Simulation summary

r2SCAN molecular dynamics run on Cl/Cu(111) with 9.1 Cl per nm² added to the bare surface, one impact of a neutral 25 eV Ar atom, θ = 0°, impact point 0.1 Å from the centre of the largest gap among the topmost atoms, trajectory 0.09 Å from Cu 0.5 Å beneath the top and 1.39 Å from Cu 2.5 Å beneath the top, T = 0 K (remark: the total energy wasn't well conserved; one trajectory, not a mean) finished: highest recoil energy among the slab's copper atoms = 18.35 eV, highest recoil energy among the slab's chlorine atoms = 0.13 eV